Simulation summary

Compound; System; Functional; Remark; Initial-state ΔBE(Zn 1s) vs. the Zn mean in the defect-free film [eV]; Initial-state Zn 1s core-level binding energy shift relative to the same atom in the defect-free structure [eV]
low-density amorphous InGaZnO4 (5.53 g/cm³); "Zn atom (bonded to 3 O; 3.89 Å from the defect) at an O vacancy holding one H (charge -1; as H on metal; the missing O was bonded to 1 Ga and 2 Zn; nearest metals Zn at 1.2 Å, Zn at 1.8 Å, Ga at 1.9 Å, Zn at 3.3 Å and Ga at 3.8 Å)"; r²SCAN; "not checked against measurements; a learned potential made the glass; it may ionize in a larger cell; metals trap two of the electrons, and in HSE06 such forms are almost never as stable as charge +1; without the cell's charged background, about 0.2 eV higher per unit of positive charge; with the core hole its sign may differ"; 0.96; 0.04